HSE06 ΔSCF on r²SCAN+rVV10 geometries gives a Y atom (in C10H10Y; bonded to 10 C, and to 2 O of the surface) of the adsorbed product of the step O-H* + YCp3 → O-Y(C5H5)2* + CpH on silanol-terminated SiO₂ (α-cristobalite, (101) face) with 4.9 single ≡Si–OH sites per nm² (surface coverage 0.61 nm⁻²) (remark: not checked against measurements; the product may have lower forms; less sure for a transition metal in a compound) a core-level Y 3d5/2 binding-energy shift (relative to Y bonded to 15 C in gaseous YCp3) of -0.26 eV.